Formula, Symmetry, System, Functional, Remark, Result
KLiS, P4/nmm, constrained to the RbLiS lattice, GLLB-SC, -, calculated band gap 6.03 eV
AgBS2, I-42d, -, AM05, -, mean electron mass 0.37 m_e
post-perovskite CaPtO3, -, -, PET-OMAD-S (machine-learned potential), -, bulk modulus 158 GPa
Na2Mg2PSb, P4mm, -, evGW0@r2SCAN, -, calculated smallest direct gap 1.945 eV
Zr2TaRh9, P-3m1, -, r2SCAN, -, energy of formation -0.72 eV/atom
Ga5AlP4As2, Pmm2, -, HSE06, -, calculated band gap 1.93 eV
Ca2IrNi, R3m, on the lattice of Sr2IrNi, HSE06+D3(BJ), -, calculated band gap 0.00 eV
SrNiTeO6, P312, "+3.6% biaxial strain in the (0001) plane, other dimensions held", PBEsol, doubtful, static permittivity 12.4